First-principles data

- Cd<sub>2</sub>RhF<sub>8</sub> [No. 12]: r²SCAN Cd 4d orbital occupancy per atom 9.9, centre of gravity of the occupied Cd 4d states with respect to the top of the valence band -5.93 eV, Rh 4d orbital occupancy per atom 6.6, centre of gravity of the occupied Rh 4d states with respect to the top of the valence band -3.25 eV, F 2p orbital occupancy per atom 5.6, centre of gravity of the occupied F 2p states with respect to the top of the valence band -3.44 eV
- Ti<sub>2</sub>MnFeIr<sub>2</sub>Al<sub>2</sub> [No. 115]: r²SCAN Ti 3d orbital occupancy per atom 2.9, titanium 3d band centre (filled states only, Fermi level at zero) -2.50 eV, Mn 3d orbital occupancy per atom 5.7, manganese 3d band centre (filled states only, Fermi level at zero) -2.99 eV, Fe 3d orbital occupancy per atom 7.0, iron 3d band centre (filled states only, Fermi level at zero) -1.62 eV
- Hf<sub>3</sub>Po<sub>2</sub> [No. 139]: r2SCAN+rVV10 Hf 5d orbital occupancy per atom 3.1, hafnium 5d band centre (filled states only, Fermi level at zero) -1.72 eV, Po 6p orbital occupancy per atom 4.3, polonium 6p band centre (filled states only, Fermi level at zero) -3.48 eV
- ZrNb2Al2 [P4/mbm]: r²SCAN Zr 4d orbital occupancy per atom 2.9, zirconium 4d band centre (filled states only, Fermi level at zero) -1.41 eV, Nb 4d orbital occupancy per atom 4.4, niobium 4d band centre (filled states only, Fermi level at zero) -1.51 eV, Al 3p orbital occupancy per atom 2.2, aluminum 3p band centre (filled states only, Fermi level at zero) -2.29 eV